Formula & Symmetry & Case & Functional & Remark & Theoretical VBM–CBM gap [eV] & measured \\
\hline
Bi₂Se₃ & P2₁/m & -4.5% biaxial strain in the (100) plane & HSE06 hybrid DFT & - & 1.61 & unstrained Bi2Se3 (tetradymite, R-3m): band gap = 0.27 eV (298 K) \\
ordered BaSrTiTe₃.₅Se₀.₅ & P1 & - & optB88-vdW & - & 1.03 & - \\
Li2SnO3 & Cmmm & +2.4% uniaxial strain along [100], other dimensions held & DSH & - & 5.68 & - \\
Mg4SSe2Te & P-4m2 & +1.6% uniaxial strain along [110], other dimensions held & r2SCAN meta-GGA & - & 2.55 & - \\
Co₂Si & P6̄2m & - & HSE06 hybrid DFT & - & 0.00 & Co2Si (Pnma): band gap = 0 eV (metallic, no gap) \\
GaZnTiZr & I4̄m2 & - & HSE03+SOC & - & 0.00 & - \\
Al₂Cd₂ZnTe₆ & P1 & - & r2SCAN meta-GGA & - & 1.92 & - \\
Li₃La₂Ca & P4/mmm & - & r2SCAN meta-GGA & - & 0.00 & - \\
InCu₄La & F4̄3m & - & HSE06 hybrid DFT & - & 0.35 & - \\
Ti₂SiPTe₂ & P4̄m2 & on the lattice of Hf2SiPTe2 & r2SCAN+D3(BJ) & - & 0.00 & - \\
BaAu2 & P6/mmm & - & HSEsol & - & 0.00 & - \\
ordered K₂Sn₀.₅Ge₀.₅SeTe & Pm & - & HISS & - & 1.46 & - \\
SrBaPH & P6₃mc & - & HISS & - & 2.74 & - \\
Ti2AlC & R3m & - & optB88-vdW & - & 0.00 & Ti2AlC (MAX phase): band gap = 0 eV (metallic, no gap) \\
PtBaO₃ & Cmcm & on the lattice of SrPtO3 & MVS & - & 1.54 & - \\
Ba2GaO3Cl & P4/nmm & - & HSE06 hybrid DFT & - & 3.39 & - \\
Ge₅Si₂C & Cmm2 & at 16 GPa & SCAN+rVV10 & - & 0.00 & - \\
SbCu & P6₃/mmc & - & optB88-vdW & - & 0.00 & - \\
SiGe₄C & P3m1 & at 6 GPa & HSE06 hybrid DFT & - & 0.00 & - \\
IrMoGe & F4̄3m & on the lattice of TiIrGe & HISS+SOC & - & 0.00 & - \\
t-Se & - & +2.25% shear strain between [0001] and [1-100] & QSGW & - & 1.86 & unstrained Se (P3121): band gap = 1.8 eV (0 K) \\
BaSrPtZn & R3m & - & HSE06 hybrid DFT & - & 0.00 & - \\
HgCs₂IBr₃ & Immm & - & RS-DDH & - & 2.08 & - \\
MgCaS₂O₈ & P3̄m1 & - & DD-r2SCANH & - & 10.34 & - \\
Ag₂AsS₃ & Imm2 & -4.5% biaxial strain in the (100) plane, other dimensions held & HSE06 hybrid DFT & doubtful: it relaxed to a cell whose proportions differ from the given one's by over 8% & 0.00 & - \\
TiWSi₃C₅ & P3m1 & -0.8% uniaxial strain along [11-20] & HSE06 hybrid DFT & - & 0.00 & - \\
ScRbO₂ & P6₃/mmc & +2% uniaxial strain along [1-100] & CAM-B3LYP & - & 8.20 & - \\
AlRu₄Mo₃ & Cmmm & - & HSE06 hybrid DFT & - & 0.00 & - \\
RhClIBr & C2 & - & DD-PBE0 & - & 2.42 & - \\
ordered Cd₀.₅Hg₀.₅S & C2 & +2.4% biaxial strain in the (010) plane & HSE06 hybrid DFT & - & 1.61 & - \\
ordered In₀.₄Al₀.₆As₀.₄Sb₀.₆ & Imm2 & on the lattice of In2Ga3As2Sb3 & HSE06 hybrid DFT & - & 1.23 & - \\
Ca₂SeH₂ & I4/mmm & - & HSE06 hybrid DFT & - & 2.89 & - \\